We ran r2SCAN on Si on Ga's site at the threading mixed (a+c) dislocation in GaN (space group P63mc) (Burgers vector 1/3⟨11-23⟩, line along [0001], glide plane (1-100), lowest core structure found, one defect per 10.4 Å of line) and found that its Si nearest-neighbour distance at the dislocation core (q = +1) is 1.71 Å, its Löwdin charge on Si at the dislocation core in charge state +1 is 1.47 e, its core-centre distance of the minimum-energy site, charge +1 is 2.2 Å and its Voronoi excess volume, before segregation, of its most favourable core site at charge +1 is 1.9 %.